Relaxed structures from a DFT study of interstitial H at the P core of the 30° Shockley partial in GaP (F-43m)

They can include metastable forms and reference structures, such as a clean host or a free molecule. Learned potentials proposed many of the starting structures, and made any amorphous part.

The defect in the dipole's cell (Ga288HP288, charge -3), relaxed in r2SCAN:
577
Lattice="20.6184 -18.908 0.9328 19.5518 18.908 -0.8187 0 0 15.4207" pbc="T T T"
P 12.018 9.045 -0.342
Ga 27.631 9.862 -0.277
P 16.534 5.894 -0.176
Ga 25.446 6.688 -0.197
P 18.744 9.036 -0.155
P 25.42 9.043 -0.2
Ga 14.26 9.823 -0.222
P 14.285 12.191 -0.196
Ga 16.584 3.53 -0.114
Ga 23.289 3.537 -0.094
P 23.229 5.895 -0.145
Ga 18.763 6.675 -0.144
Ga 20.972 9.824 -0.148
P 20.979 12.183 -0.113
Ga 16.528 12.971 -0.123
Ga 23.206 12.98 -0.141
P 23.237 15.334 -0.064
Ga 14.52 0.379 0.027
P 16.586 15.331 -0.038
Ga 18.829 16.132 -0.009
P 12.339 -0.415 0.094
Ga 12.438 -2.767 0.24
Ga 25.826 -2.747 0.228
P 28.17 -6.672 0.391
Ga 10.298 -5.934 0.412
P 10.265 -3.608 0.405
P 30.425 -3.448 0.388
Ga 30.408 -5.837 0.482
P 8.075 -6.71 0.574
Ga 5.911 -2.764 0.712
Ga 32.693 -2.7 0.828
P 5.989 -0.406 0.92
Ga 3.826 0.396 0.922
P 39.607 -0.408 1.076
Ga 37.419 0.398 1.127
P 32.864 -0.354 1.23
P 4.075 2.761 1.175
Ga 6.361 3.508 1.272
P 6.396 5.888 1.347
Ga 33.166 3.606 1.442
P 33.204 5.954 1.474
Ga 8.65 6.649 1.505
P 10.977 2.685 1.64
P 30.953 2.89 1.608
Ga 28.762 6.742 1.607
P 28.748 9.083 1.626
Ga 10.895 9.857 1.56
Ga 13.195 3.511 1.733
P 13.162 5.885 1.66
P 26.563 5.908 1.722
Ga 15.396 6.672 1.737
P 15.387 9.039 1.718
Ga 24.306 9.825 1.737
P 9.054 -0.549 1.819
P 17.728 2.748 1.833
P 24.408 2.75 1.838
Ga 19.946 3.531 1.845
Ga 26.615 3.547 1.775
P 19.889 5.891 1.791
Ga 22.111 6.677 1.783
P 22.084 9.034 1.775
Ga 17.623 9.822 1.77
P 17.639 12.184 1.806
P 24.301 12.176 1.771
Ga 19.873 12.975 1.824
P 28.885 -0.39 1.88
Ga 24.533 0.391 1.935
P 19.92 15.334 1.907
Ga 22.155 16.138 1.887
P 15.658 -0.4 1.973
P 22.325 -0.403 1.97
Ga 11.154 0.325 2
Ga 17.856 0.388 1.96
P 18.007 -16.141 2.125
Ga 20.236 -15.346 2.1
P 20.235 -3.544 2.1
Ga 15.763 -2.758 2.104
Ga 22.456 -2.761 2.106
P 20.3 -12.983 2.171
Ga 15.868 -12.178 2.22
Ga 22.537 -12.201 2.188
P 15.872 -9.824 2.237
P 22.554 -9.836 2.208
Ga 18.092 -9.042 2.2
P 18.07 -6.685 2.178
P 24.781 -6.694 2.224
Ga 13.611 -5.906 2.232
Ga 20.292 -5.903 2.168
P 13.563 -3.554 2.17
P 26.973 -3.537 2.198
Ga 29.204 -2.709 2.239
Ga 30.937 0.632 2.24
Ga 11.423 -9.059 2.336
Ga 24.793 -9.061 2.259
P 11.406 -6.719 2.329
Ga 27.016 -5.9 2.292
Ga 9.169 -2.779 2.346
P 29.283 -9.869 2.397
P 31.533 -6.667 2.444
Ga 6.967 -5.934 2.525
P 6.974 -3.601 2.603
Ga 33.785 -5.911 2.654
P 33.835 -3.548 2.738
Ga 36.103 -2.777 2.832
P 2.721 -0.4 2.85
Ga 0.532 0.399 2.915
Ga 7.207 0.351 2.865
P 36.325 -0.418 3.038
Ga 34.138 0.363 3.131
P 7.487 2.71 3.219
P 34.248 2.753 3.326
Ga 32.098 6.739 3.417
Ga 9.775 3.433 3.494
Ga 29.887 3.705 3.546
P 9.776 5.835 3.469
P 29.86 6.027 3.537
P 12.017 9.044 3.514
Ga 12.011 6.659 3.561
Ga 14.258 9.827 3.633
Ga 27.636 9.844 3.576
P 14.364 2.739 3.695
P 27.729 2.762 3.695
Ga 16.586 3.529 3.742
P 16.534 5.892 3.679
P 23.232 5.893 3.708
Ga 18.763 6.674 3.711
Ga 25.448 6.69 3.656
P 18.744 9.035 3.7
P 25.42 9.042 3.654
Ga 20.973 9.824 3.707
P 14.279 12.197 3.661
P 20.98 12.182 3.742
Ga 16.524 12.973 3.737
Ga 23.208 12.977 3.715
Ga 27.801 0.379 3.824
P 21.075 2.745 3.783
Ga 23.287 3.534 3.76
P 16.577 15.334 3.827
P 23.243 15.333 3.793
Ga 18.821 16.133 3.85
P 12.34 -0.423 3.942
P 18.993 -0.399 3.897
P 25.607 -0.403 3.9
Ga 14.526 0.378 3.885
Ga 21.199 0.386 3.884
P 21.335 -16.139 4.021
Ga 23.587 -15.353 4.038
P 16.895 -3.544 4.036
Ga 19.105 -2.757 4.014
Ga 16.905 -15.348 4.069
P 16.966 -12.983 4.132
P 23.648 -12.986 4.118
Ga 19.191 -12.197 4.105
P 19.205 -9.834 4.126
Ga 21.434 -9.052 4.131
P 21.416 -6.691 4.106
Ga 16.948 -5.899 4.103
Ga 23.646 -5.912 4.135
P 23.591 -3.551 4.057
Ga 12.443 -2.778 4.102
Ga 25.817 -2.755 4.091
Ga 25.9 -12.22 4.196
P 12.542 -9.827 4.249
P 25.922 -9.844 4.202
Ga 14.758 -9.039 4.172
P 14.735 -6.688 4.153
P 28.172 -6.671 4.246
P 30.438 -3.445 4.239
Ga 28.165 -9.055 4.3
Ga 10.296 -5.948 4.27
Ga 30.412 -5.836 4.335
P 10.263 -3.615 4.261
P 8.074 -6.723 4.428
Ga 5.917 -2.768 4.565
H 8.921 -0.597 4.61
Ga 32.727 -2.733 4.671
Ga 31.002 0.629 4.721
P 6.031 -0.407 4.769
Ga 3.855 0.395 4.787
P 39.579 -0.405 4.942
Ga 37.382 0.397 5.007
P 4.079 2.76 5.031
P 33.048 -0.411 5.076
Ga 6.36 3.506 5.133
P 6.397 5.885 5.204
Ga 33.185 3.612 5.273
P 33.211 5.958 5.322
P 30.987 2.874 5.424
Ga 8.65 6.647 5.364
Ga 10.894 9.856 5.416
P 10.977 2.689 5.5
P 13.161 5.886 5.516
Ga 28.758 6.748 5.49
P 28.746 9.087 5.495
Ga 13.204 3.515 5.59
Ga 26.607 3.551 5.611
P 19.889 5.89 5.645
P 26.559 5.91 5.578
Ga 15.397 6.672 5.592
Ga 22.111 6.676 5.636
P 15.387 9.038 5.571
P 22.083 9.032 5.63
Ga 17.623 9.82 5.625
Ga 24.306 9.82 5.594
P 24.297 12.17 5.629
P 29.061 -0.339 5.727
P 17.731 2.748 5.688
P 24.401 2.75 5.693
Ga 19.949 3.531 5.7
P 17.641 12.181 5.659
Ga 19.875 12.973 5.679
Ga 22.157 16.137 5.742
P 15.671 -0.401 5.824
P 22.305 -0.406 5.834
Ga 17.869 0.389 5.81
Ga 24.504 0.39 5.812
P 19.923 15.332 5.758
Ga 11.277 0.357 5.885
P 17.999 -16.141 5.984
Ga 20.232 -15.348 5.959
P 20.298 -12.983 6.027
Ga 22.536 -12.201 6.046
P 18.069 -6.685 6.033
Ga 20.29 -5.904 6.024
P 13.575 -3.561 6.023
P 20.232 -3.545 5.956
Ga 15.772 -2.759 5.957
Ga 22.452 -2.763 5.963
P 9.157 -0.608 6.015
Ga 15.873 -12.175 6.072
P 15.873 -9.822 6.092
P 22.556 -9.834 6.064
Ga 24.796 -9.057 6.117
Ga 18.093 -9.041 6.055
P 24.788 -6.688 6.079
Ga 13.615 -5.913 6.086
Ga 27.026 -5.889 6.146
P 26.995 -3.52 6.05
Ga 29.232 -2.677 6.087
Ga 11.425 -9.067 6.192
P 11.412 -6.73 6.182
P 29.283 -9.871 6.253
P 31.53 -6.667 6.301
Ga 9.197 -2.927 6.26
Ga 6.963 -5.95 6.382
Ga 33.78 -5.91 6.518
P 6.964 -3.615 6.464
P 33.823 -3.545 6.615
Ga 36.086 -2.765 6.696
P 2.728 -0.403 6.696
Ga 7.157 0.347 6.787
Ga 0.544 0.399 6.756
P 36.256 -0.4 6.926
Ga 34.051 0.424 7.047
P 7.494 2.701 7.076
P 34.233 2.789 7.191
P 9.776 5.829 7.325
Ga 32.096 6.721 7.271
Ga 9.785 3.426 7.374
Ga 29.892 3.597 7.382
P 29.876 5.952 7.383
Ga 12.01 6.657 7.42
P 12.017 9.042 7.369
Ga 27.631 9.856 7.435
P 27.709 2.776 7.541
P 16.535 5.895 7.535
Ga 25.445 6.686 7.514
P 25.42 9.04 7.512
Ga 14.259 9.822 7.489
P 14.284 12.189 7.514
Ga 27.875 0.423 7.618
P 14.369 2.741 7.552
P 21.076 2.745 7.64
Ga 16.589 3.532 7.597
Ga 23.289 3.537 7.617
P 23.229 5.894 7.565
Ga 18.764 6.676 7.567
P 18.744 9.036 7.556
Ga 20.972 9.824 7.563
P 20.979 12.182 7.599
Ga 16.527 12.97 7.588
Ga 23.206 12.978 7.574
P 23.239 15.331 7.649
P 25.663 -0.392 7.728
Ga 14.557 0.381 7.743
Ga 21.19 0.386 7.747
P 16.584 15.33 7.672
Ga 18.828 16.131 7.701
P 12.383 -0.42 7.823
P 18.987 -0.4 7.757
P 21.339 -16.14 7.874
Ga 23.592 -15.356 7.899
Ga 16.904 -15.342 7.93
P 16.894 -3.545 7.893
P 23.597 -3.545 7.91
Ga 19.104 -2.758 7.871
Ga 25.825 -2.747 7.939
P 16.964 -12.979 7.989
P 23.65 -12.988 7.973
Ga 19.19 -12.195 7.962
P 19.205 -9.832 7.981
Ga 21.435 -9.05 7.987
Ga 14.755 -9.045 8.028
P 14.733 -6.693 8.01
P 21.418 -6.688 7.96
Ga 16.946 -5.902 7.959
Ga 23.65 -5.908 7.989
Ga 12.459 -2.781 7.951
Ga 25.903 -12.228 8.057
P 12.54 -9.841 8.106
P 25.922 -9.849 8.058
P 28.169 -6.673 8.101
Ga 10.313 -5.979 8.135
P 30.424 -3.448 8.099
Ga 28.163 -9.057 8.155
Ga 30.408 -5.837 8.192
P 10.301 -3.66 8.158
P 8.077 -6.716 8.288
Ga 5.912 -2.76 8.433
Ga 32.693 -2.701 8.538
Ga 3.841 0.383 8.648
P 6.01 -0.412 8.673
P 39.604 -0.408 8.783
Ga 37.417 0.398 8.834
P 32.863 -0.354 8.94
P 4.079 2.751 8.89
Ga 6.369 3.48 9.007
P 6.4 5.869 9.062
Ga 33.165 3.607 9.152
P 33.203 5.954 9.186
Ga 8.65 6.644 9.221
P 30.952 2.89 9.319
Ga 28.762 6.74 9.318
P 28.749 9.081 9.338
Ga 10.894 9.855 9.271
P 9.081 -0.571 9.427
P 10.981 2.673 9.359
Ga 13.196 3.508 9.447
P 13.162 5.883 9.371
P 26.562 5.907 9.433
Ga 15.395 6.672 9.448
P 15.387 9.038 9.428
Ga 24.307 9.827 9.449
P 17.731 2.749 9.544
P 24.407 2.75 9.549
Ga 26.615 3.546 9.486
P 19.89 5.892 9.501
Ga 22.111 6.678 9.493
P 22.085 9.035 9.486
Ga 17.622 9.821 9.481
P 17.638 12.183 9.516
P 24.304 12.177 9.483
Ga 19.872 12.974 9.536
P 28.885 -0.39 9.591
Ga 24.533 0.391 9.646
Ga 19.948 3.533 9.555
P 19.918 15.333 9.616
Ga 22.152 16.137 9.6
P 15.674 -0.401 9.69
P 22.324 -0.403 9.681
Ga 11.169 0.307 9.725
Ga 17.868 0.39 9.672
P 18.006 -16.141 9.836
Ga 20.236 -15.347 9.812
P 20.235 -3.543 9.811
Ga 15.772 -2.759 9.815
Ga 22.456 -2.761 9.817
P 20.299 -12.983 9.881
Ga 15.867 -12.178 9.931
Ga 22.536 -12.202 9.901
P 15.871 -9.823 9.949
P 22.554 -9.837 9.919
Ga 18.092 -9.042 9.911
P 18.069 -6.684 9.889
P 24.781 -6.695 9.935
Ga 13.616 -5.909 9.943
Ga 20.291 -5.902 9.879
P 13.575 -3.558 9.884
P 26.973 -3.537 9.908
Ga 29.203 -2.709 9.949
Ga 24.793 -9.062 9.971
Ga 27.016 -5.901 10.002
Ga 30.937 0.631 9.951
P 29.282 -9.873 10.107
Ga 11.428 -9.073 10.051
P 11.418 -6.739 10.051
Ga 9.184 -2.777 10.076
P 31.532 -6.668 10.154
Ga 6.97 -5.929 10.24
P 6.981 -3.598 10.319
Ga 33.784 -5.912 10.364
P 33.835 -3.548 10.448
Ga 36.102 -2.778 10.542
P 2.708 -0.403 10.559
Ga 0.526 0.399 10.621
P 36.325 -0.418 10.747
Ga 7.345 0.292 10.687
Ga 34.137 0.363 10.84
P 7.515 2.684 10.946
P 34.247 2.753 11.037
Ga 32.099 6.737 11.131
Ga 9.787 3.433 11.221
P 9.781 5.836 11.179
P 29.861 6.027 11.248
P 12.018 9.045 11.224
Ga 29.887 3.705 11.257
Ga 12.013 6.661 11.273
Ga 14.259 9.828 11.344
Ga 27.637 9.849 11.288
P 14.366 2.74 11.407
P 27.728 2.762 11.406
P 16.535 5.893 11.39
P 23.232 5.894 11.419
Ga 18.763 6.675 11.422
Ga 25.449 6.691 11.367
P 18.744 9.035 11.41
P 25.421 9.044 11.365
Ga 20.973 9.824 11.417
P 14.279 12.198 11.372
Ga 16.523 12.973 11.447
Ga 23.207 12.979 11.426
Ga 27.801 0.379 11.534
P 21.075 2.746 11.494
Ga 16.586 3.53 11.452
Ga 23.288 3.535 11.47
P 20.98 12.182 11.452
P 16.576 15.334 11.537
P 23.241 15.332 11.502
P 18.994 -0.398 11.612
P 25.607 -0.403 11.611
Ga 14.527 0.379 11.594
Ga 21.199 0.387 11.597
Ga 18.82 16.134 11.56
P 21.336 -16.14 11.731
Ga 19.105 -2.756 11.726
P 12.351 -0.419 11.661
Ga 23.591 -15.357 11.752
Ga 16.904 -15.348 11.78
P 16.965 -12.983 11.843
P 23.65 -12.988 11.828
Ga 19.19 -12.196 11.816
P 19.204 -9.833 11.836
Ga 21.433 -9.052 11.841
P 21.415 -6.69 11.816
Ga 16.948 -5.898 11.815
Ga 23.646 -5.911 11.845
P 23.59 -3.551 11.768
P 16.896 -3.543 11.751
Ga 12.442 -2.771 11.808
Ga 25.817 -2.755 11.802
Ga 25.904 -12.229 11.909
P 25.923 -9.85 11.912
Ga 14.758 -9.037 11.885
P 14.735 -6.686 11.868
P 30.438 -3.445 11.949
P 12.544 -9.83 11.967
Ga 28.165 -9.056 12.01
P 28.172 -6.672 11.955
Ga 10.301 -5.941 11.979
Ga 30.412 -5.836 12.045
P 10.272 -3.617 11.978
P 8.079 -6.719 12.14
Ga 5.913 -2.755 12.28
Ga 32.728 -2.733 12.381
Ga 31.003 0.629 12.432
P 6.019 -0.408 12.508
Ga 3.854 0.389 12.488
P 39.575 -0.405 12.651
Ga 37.379 0.397 12.716
P 4.083 2.756 12.741
P 33.049 -0.411 12.786
Ga 6.374 3.485 12.851
P 6.401 5.873 12.915
Ga 33.186 3.612 12.984
P 33.212 5.957 13.035
P 30.987 2.874 13.135
Ga 8.651 6.647 13.073
Ga 10.894 9.856 13.126
P 10.979 2.679 13.21
P 13.163 5.885 13.226
Ga 28.758 6.75 13.201
P 28.747 9.089 13.206
P 9.058 -0.547 13.3
Ga 13.194 3.51 13.3
Ga 26.607 3.552 13.322
P 26.559 5.912 13.289
Ga 15.395 6.672 13.302
Ga 22.112 6.678 13.347
P 15.388 9.038 13.281
P 22.085 9.035 13.34
Ga 17.623 9.82 13.335
Ga 24.307 9.827 13.304
P 24.304 12.177 13.338
P 29.061 -0.339 13.437
P 17.73 2.748 13.399
P 24.401 2.75 13.404
Ga 19.948 3.531 13.411
P 19.89 5.891 13.356
P 17.641 12.181 13.369
Ga 19.874 12.973 13.388
Ga 22.155 16.139 13.449
P 15.664 -0.399 13.539
P 22.305 -0.405 13.546
Ga 17.862 0.389 13.524
Ga 24.503 0.391 13.523
P 19.921 15.332 13.468
Ga 11.158 0.312 13.569
P 17.997 -16.141 13.694
Ga 20.231 -15.348 13.667
P 20.298 -12.983 13.737
P 18.069 -6.684 13.745
Ga 20.29 -5.903 13.735
P 13.568 -3.554 13.737
P 20.232 -3.545 13.668
Ga 15.765 -2.756 13.669
Ga 22.451 -2.763 13.674
Ga 15.873 -12.175 13.783
Ga 22.536 -12.2 13.754
P 15.873 -9.821 13.804
P 22.556 -9.834 13.773
Ga 24.796 -9.057 13.824
Ga 18.093 -9.041 13.767
P 24.788 -6.688 13.788
Ga 13.611 -5.904 13.798
P 26.995 -3.52 13.761
Ga 29.232 -2.677 13.798
Ga 11.424 -9.059 13.906
P 11.409 -6.721 13.897
Ga 27.026 -5.889 13.855
Ga 9.176 -2.761 13.917
P 29.283 -9.871 13.962
P 31.53 -6.666 14.011
Ga 6.969 -5.927 14.09
Ga 33.781 -5.909 14.229
P 6.978 -3.596 14.17
P 33.824 -3.544 14.326
Ga 36.086 -2.765 14.407
P 2.717 -0.401 14.399
Ga 7.298 0.308 14.514
Ga 0.538 0.4 14.466
P 36.258 -0.401 14.638
Ga 34.053 0.423 14.758
P 7.503 2.693 14.799
P 34.234 2.788 14.902
P 9.779 5.836 15.033
Ga 32.096 6.725 14.982
Ga 9.779 3.433 15.067
Ga 29.893 3.598 15.092
P 29.877 5.953 15.094
Ga 12.011 6.66 15.127
Ga 27.876 0.423 15.328
P 14.364 2.741 15.261
P 27.709 2.776 15.252
P 25.663 -0.392 15.438
P 21.075 2.745 15.35
P 18.983 -0.4 15.469
Ga 21.187 0.386 15.458
P 21.338 -16.139 15.583
Ga 23.59 -15.353 15.6
Ga 16.904 -15.343 15.64
P 16.89 -3.544 15.605
P 23.597 -3.545 15.62
Ga 19.1 -2.758 15.582
P 16.965 -12.979 15.699
P 23.649 -12.986 15.681
Ga 19.191 -12.195 15.671
P 19.206 -9.832 15.691
Ga 21.435 -9.05 15.696
Ga 14.754 -9.042 15.739
P 14.73 -6.69 15.721
P 21.419 -6.688 15.671
Ga 16.944 -5.9 15.67
Ga 23.65 -5.908 15.699
Ga 25.902 -12.223 15.758
P 12.539 -9.836 15.818
P 25.921 -9.846 15.765
Ga 28.164 -9.055 15.864
